Calculated properties

At the PET-OMAD-S (machine-learned potential) level, CaCdV2O7 (space group C2, No. 5) shows a shear modulus (Hill average) of 27.23 GPa, a Young's modulus (Hill average) of 73.58 GPa, a Poisson's ratio (Hill average) of 0.351, a longitudinal speed of sound in a polycrystal of 5.531 km/s, a transverse speed of sound in a polycrystal of 2.649 km/s and an elastic Debye temperature of 365.8 K.